HSE06 run on C14H16MnN2O6 in P21/c finished: calculated smallest direct band-gap energy E_g,dir = 3.29 eV
HSE06 run on Y2Ag2SeS3 in Cm finished: calculated smallest direct band-gap energy E_g,dir = 2.02 eV, calculated E_g^SOC = 2.01 eV